Calculated properties

Crystal & Space group & System & Functional & Remark & Result \\
\hline
α-cristobalite SiO2(101) with 2.4 OSiMe3 and 2.4 OH per nm² & - & C atom (in a molecule with no bond to the surface; bonded to 2 H and 2 C; one of 2 alike) of intact adsorbed BuNH2, coverage 0.61 per nm² & r2SCAN ΔSCF on r2SCAN+rVV10 geometries & its lab check passed, but had no case like this; one of several forms of this termination & BE(C 1s) relative to E$_{vac}$ of the surface prior to adsorption (single-line experimental calibration) 289.66 eV \\
gaseous SnCl2(NEtMe) & - & name: dichloro(ethylmethylamido)tin & binary-encounter-Bethe (BEB) theory on G0W0 levels//ωB97X-D3(BJ) & this method missed its lab check & peak total electron-impact ionisation cross-section 22.6 Å² \\
H_O in a-InMgO (In:Mg = 5:1) & - & at E$_{F}$ = E$_{CBM}$, against ½O$_{2}$ and ½H$_{2}$ & HSE06 (relaxed in HSE06) & a learned potential made the glass; not checked against measurements & standard deviation of the defect formation energy across sites (q = +1) 0.34 eV \\
Zn2SnO4 (P4122) with Mo on 6.25% of the Zn sites (1.5×10²¹ cm⁻³) & - & periodic array of neutral dopants, site beside 6 O, at the undoped r2SCAN lattice, no spin-orbit coupling & HSE06 on r2SCAN geometries & not checked against measurements; unreliable, as the coarse k-mesh may polarize the carriers falsely & valence band edge spin splitting (minority minus majority) 0.032 eV; exchange splitting of the conduction band minimum (minority minus majority spin) 0.087 eV \\
Si dangling bond (backed by three O) with Al in place of the Si near the interface of SiO2 on Si(110) & - & 4.3 Å into the a-SiO$_{2}$ from interface 2 & HSE06 & one site in one model; shallow levels aren't counted & defect charge stable across the Si bandgap 0.00 e \\
MoP & P$\bar{6}$m2 & WC-type phase, under pure shear stress on (0001) along [1$\bar{1}$00] & r2SCAN & - & true (Cauchy) shear stress when sheared by 19.2% 21.6 GPa; true (Cauchy) shear stress when sheared by 21% 20.8 GPa \\
InGaZnO$_{4}$ & P2/m & Li–Al complex ($\mathrm{Li_{Zn}}$–$\mathrm{Al_{Ga}}$), no cation disorder, net spin moment per supercell 1 μB in charge state 0 and 0 μB in charge state -1 & HSE06 & the pair isn't bound at some charges; such energies were too low in their lab check & vertical luminescence energy for conduction-band electron capture, initial defect charge 0 1.32 eV; E$_{opt}$ (vertical), hole photoionization to the valence band from charge 0 1.70 eV \\
Cu & Fm$\bar{3}$m & atomic phosphorus adsorbed on the (100) surface, step-site P bonded to 2 edge plus 2 terrace Cu neighbors, non-reconstructed (9 $\bar{1}$ 1) slab, steps ∥ [011], 11.4 Å terraces, 7.6 Å of step per adsorbate & PBEsol & not checked against measurements & ΔE vs. lowest-energy terrace site 0.01 eV \\